Simulation summary

| Formula | Functional | Remark | Net moment [μB per atom] |
|---|---|---|---|
| B1 CrN | GGA-PBE | not the ground state | 1.04 |